First-principles data

compound; case; method; remark; solution energy at the lowest site (from the free gas, negative if bound, median over 5 cells) [eV]; solution energy at the lowest site with zero-point energy (from the free gas, negative if bound, median over 5 cells) [eV]
a-SiO2 after densification; one NO molecule; r2SCAN+rVV10; "not checked against measurements; the glass is a bond-switching model; the search can miss sites where the gas takes an electron or reacts"; -0.19; -0.15